First-principles data

the reaction Ru(C2H5)Cp(CO)2* → RuCp(CO)2* + C2H5* on Ru(0001) precovered with 7.5 NH per nm², 1.59 nm² cell by RPBE//rev-vdW-DF2 (remark: the reactant is unbound in this method, so this means little) → forward barrier Ea,fwd, referenced to the adsorbed reactant 1.05 eV
elementary step MoO2I2* + * → MoO2I* + I* on Mo(110) by RPBE//rev-vdW-DF2 (remark: it probably has a faster way to split) → forward barrier Ea,fwd, referenced to the adsorbed reactant 0.33 eV, transition-state energy referenced to the vapour-phase reactant -3.69 eV